Within r²SCAN+rVV10, the reaction P-O + HCl → P-Cl + H-O of one molecule with one P-O bond in amorphous Si28B6P4O75 (BPSG, 3 B : 2 P : 14 Si) (at one 1.57 Å bond picked for a low transition state, with the attacked P bonded to 4 O, and the leaving O to 1 P and 1 Si at an angle of 151° to the bond) (remark: the glass is a bond-switching model) is found to have a zero-point vibrational energy correction for the pre-reactive complex with respect to the separated molecule and glass of 0.05 eV and a zero-point energy correction to the reaction energy (relative to the free gas and the empty glass) of 0.14 eV.
The reaction Nb-O + H2 → Nb-H + H-O of one molecule with one Nb-O bond in Nb2O5 in the amorphous state (at one 1.88 Å bond picked for a low transition state and for a low product, with the attacked Nb bonded to 5 O, and the leaving O to 2 Nb at an angle of 99° to the bond) was studied in r²SCAN+rVV10 (remark: a learned potential made the glass), where its zero-point vibrational energy correction for the pre-reactive complex with respect to the separated molecule and glass equals 0.21 eV.
The reaction Si-C + CH3OH → Si-OCH3 + H-C of one molecule with one Si-C bond in amorphous SiOC (9 at.% C, no H, modeled as Si42C10O64) (at one 2.05 Å bond picked for a low transition state, with the attacked Si bonded to 2 O and 2 C, and the leaving C to 4 Si at angles of 100°, 101° and 113° to the bond) was studied in r²SCAN+rVV10 (remark: the glass is a bond-switching model), where its zero-point vibrational energy correction for the pre-reactive complex with respect to the separated molecule and glass equals 0.02 eV, its ΔE_ZPE at the TS (vs. free gas + empty glass) equals 0.04 eV and its zero-point energy correction to the reaction energy (relative to the free gas and the empty glass) equals 0.10 eV.
The reaction Si-C + H2S → Si-SH + H-C of one molecule with one Si-C bond in non-crystalline SiOCN with 11 atom % H (represented by Si40O40N18C10H14) (at one 1.88 Å bond picked as typical, with the attacked Si bonded to 2 O, 1 N and 1 C, and the leaving C to 4 Si at angles of 105°, 111° and 122° to the bond) was studied in r²SCAN+rVV10 (remark: the glass is a bond-switching model), where its zero-point vibrational energy correction for the pre-reactive complex with respect to the separated molecule and glass equals 0.08 eV, its ΔE_ZPE at the TS (vs. free gas + empty glass) equals 0.01 eV and its zero-point energy correction to the reaction energy (relative to the free gas and the empty glass) equals 0.19 eV.
Within r²SCAN+rVV10, the reaction Ge-S + NH3 → Ge-NH2 + H-S of one molecule with one Ge-S bond in GeS2 in the amorphous state (at one 2.42 Å bond picked for a low product, with the attacked Ge bonded to 2 S, and the leaving S to 2 Ge at an angle of 89° to the bond) (remark: a learned potential made the glass; includes a lasting rearrangement of the glass) is found to have a zero-point vibrational energy correction for the pre-reactive complex with respect to the separated molecule and glass of 0.13 eV.
The reaction Si-O + H2S → Si-SH + H-O of one molecule with one Si-O bond in phosphosilicate glass (PSG) with P:Si = 1:8 (Si32P4O74 model) (at one 1.62 Å bond picked as typical, with the attacked Si bonded to 4 O, and the leaving O to 2 Si at an angle of 148° to the bond) was studied in r²SCAN+rVV10 (remark: the glass is a bond-switching model), where its zero-point vibrational energy correction for the pre-reactive complex with respect to the separated molecule and glass equals 0.11 eV, its ΔE_ZPE at the TS (vs. free gas + empty glass) equals 0.03 eV and its zero-point energy correction to the reaction energy (relative to the free gas and the empty glass) equals 0.16 eV.
The reaction Sn-O + NH3 → Sn-NH2 + H-O of one molecule with one Sn-O bond in SnO2 in the amorphous state (at one 2.01 Å bond picked for a low transition state, with the attacked Sn bonded to 6 O, and the leaving O to 3 Sn at angles of 132° and 138° to the bond) was studied in r²SCAN+rVV10 (remark: a learned potential made the glass; other bonds change too), where its zero-point vibrational energy correction for the pre-reactive complex with respect to the separated molecule and glass equals 0.15 eV.
Within r²SCAN+rVV10, the reaction Se-Se + HCl → Se-Cl + H-Se of one molecule with one Se-Se bond in GeSe2 in the amorphous state (at one 2.4 Å bond picked for a low transition state, with the attacked Se bonded to 1 Ge and 1 Se, and the leaving Se to 1 Ge and 1 Se at an angle of 94° to the bond) (remark: a learned potential made the glass) is found to have a zero-point vibrational energy correction for the pre-reactive complex with respect to the separated molecule and glass of 0.04 eV and a zero-point energy correction to the reaction energy (relative to the free gas and the empty glass) of 0.05 eV.